DFT results

Compound  Space group  Theory  Result
CoSbS$_{2}$  R$\bar{3}$m  DFT (r2SCAN)  elastic constant (C11) 169 GPa; elastic constant (C12) 72.4 GPa; elastic constant (C13) 38.1 GPa; elastic constant (C33) 217 GPa; elastic constant (C44) 9.8 GPa; elastic constant (C14) 3.5 GPa
Ti5CrCo6  Cmmm  DFT (r2SCAN)  electrons per atom (filled shells, Ti 3d) 2.9; band centre from the Fermi level (filled shells, Ti 3d) -2.40 eV; electrons per atom (filled shells, Cr 3d) 5.1; band centre from the Fermi level (filled shells, Cr 3d) -1.87 eV; electrons per atom (filled shells, Co 3d) 7.8; band centre from the Fermi level (filled shells, Co 3d) -2.53 eV
La$_{2}$Mn$_{3}$Cu$_{9}$P$_{7}$  P$\bar{6}$  DFT (r2SCAN)  field gradient Vzz (Mn) -1.61 ×10²¹ V/m²; field gradient's asymmetry (Mn) 0.39; quadrupole coupling size (Mn) 12.9 MHz; highest NQR line (Mn) 3.75 MHz
La$_{2}$Ag$_{15}$In$_{2}$  R$\bar{3}$m  DFT (r2SCAN)  resistivity times mean free path along worst axis 17.2 ×10⁻¹⁶ Ω m²
Nb$_{2}$AuIn  I4/mmm  DFT (r2SCAN)  quadrupole coupling size (In) 266 MHz; highest NQR line (In) 44.4 MHz
Sc6Zn2In  Immm  DFT (r2SCAN)  unscreened plasma energy of free electrons 1.70 eV; least unscreened plasma energy over polarisations 0.99 eV; lowest plasmon 13.10 eV; plasmonic quality −ε1/ε2 at 633 nm 0.39; sunlight absorbed by an opaque piece 43 %; daylight through a 10 nm film 37 %
BaAu$_{12}$  I4/mmm  DFT (r2SCAN)  unscreened plasma energy of free electrons 4.81 eV; least unscreened plasma energy over polarisations 4.45 eV; plasmonic quality −ε1/ε2 at 633 nm 0.91; sunlight absorbed by an opaque piece 33 %; daylight through a 10 nm film 39 %; width of hyperbolic range 0.00 eV
La$_{2}$Ag$_{4}$Zn$_{3}$Al  P$\bar{4}$m2  DFT (r2SCAN)  nearest neighbours (Ag–Zn) 2.57 Å; nearest neighbours (Ag–Al) 2.62 Å; nearest neighbours (La–Ag) 3.36 Å